Computed values

a single Si adatom on Nb(110) | r2SCAN+rVV10 | distance to the nearest Nb atom (at the easiest hop's saddle): 2.47 Å | height above the clean surface's outermost atom (at the easiest hop's saddle): 1.78 Å | Bader charge (at the easiest hop's saddle): -0.71 e | magnitude of its Hirshfeld spin moment (at the easiest hop's saddle): 0.00 μB